| compound | symmetry | system | theory | remark | smallest-magnitude principal value of the ⁶⁹Ga hyperfine tensor [MHz] | middle principal value of A(⁶⁹Ga) by magnitude [MHz] | largest-magnitude principal value of the ⁶⁹Ga hyperfine tensor [MHz] |
|---|---|---|---|---|---|---|---|
| hexagonal gallium(III) nitride | - | pair made of beryllium on the gallium site and arsenic on the nitrogen site (BeGa–AsN), charge 0, spin 1/2, about Cs symmetry, nucleus: Ga with 4 N at 1.97 to 1.98 Å, 3.14 Å from the atom with the most spin | DFT-HSE06 | the isotropic part lacks core polarization | -12.8 | -15.3 | -15.9 |
| β-Ga2O3 | C2/m | interstitial C, charge +1, spin 1/2, about C1 symmetry, nucleus: Ga with 6 O at 1.93 to 2.08 Å, 3.2 Å from the atom with the most spin | DFT-HSE06 | this charge is never the stable one; the isotropic part lacks core polarization | 132 | 132 | 146 |